First-principles data

## orthorhombic antimony(III) selenide (Pnma), Bi_Se, 4c Wyckoff site, 3 Sb neighbors at an average of 2.87 Å, chemical potentials referenced to the elemental phases (Δμ_i = 0)
r²SCAN+rVV10 with HSE06 band edges results
remark: a lower state may be missing; not checked against measurements
midgap formation energy: 1.21 eV
q minimizing the formation energy E_f(q) at E_F = E_g/2 above the VBM: 1 e